First-principles data

Compound, Space group, System, Theory, Remark, eQV_zz/h at the ¹⁷O nucleus [MHz], Voronoi atomic spin population ρ [electrons]
corundum (alumina), -, "La_Al–Cu_i complex, charge 0, spin 1/2, about C1 symmetry, nucleus: O with 4 Al at 1.87 to 2.09 Å, 3.32 Å from the atom with the most spin", r2SCAN on HSE06 geometries, this charge is never the stable one, 1.61, 0.024
baddeleyite (zirconia), -, "La_Zr–N_O complex, charge -1, spin 1/2, on the O site with 4 Zr at a mean 2.21 Å, about C1 symmetry, nucleus: O with 3 Zr at 2.05 to 2.17 Å, 2.85 Å from the atom with the most spin", r2SCAN on HSE06 geometries, this charge is never the stable one, -0.50, 0.031
HZO, "Pc, monoclinic", "Al_Hf–La_Hf complex, polar orthorhombic phase, Hf and Zr in alternate (001) planes, charge -1, spin 1/2, about C1 symmetry, nucleus: O with 1 Al at 1.88 Å, 1 Zr at 2.28 Å and 1 La at 2.60 Å, with the most spin", r2SCAN on HSE06 geometries, this charge is never the stable one, -9.03, 0.584
orthorhombic hafnium oxide, "Pca21, orthorhombic", "Mg_Hf–V_O complex, charge +1, spin 1/2, on the O site with 3 Hf at a mean 2.10 Å, about C1 symmetry, nucleus: O with 2 Hf at 2.14 to 2.24 Å and 1 Mg at 2.24 Å, with the most spin", r2SCAN on HSE06 geometries, this charge is never the stable one; the electron may be partly the host's own, -12.7, 0.753